DFT results

formula	system	method	remark	harmonic wavenumber (intensity-weighted mean) [cm-1]
α-cristobalite SiO2(101) with 4.9 single silanols per nm²	band of the bend of OH bonded to Si (the highest in wavenumber of 3 such; 2 modes per cell) at the reacting site after the step Ge-O-H* + HfCl4 → Ge-O-HfCl3* + HCl (earlier: GeCl4 binds at O-H and loses Cl as HCl, then H2O replaces the grafted group's Cl with OH, releasing HCl (three times)), 1.6 nm² cell	GGA-PBEsol	such values missed their lab check in r2SCAN+rVV10; the product may have lower forms	1056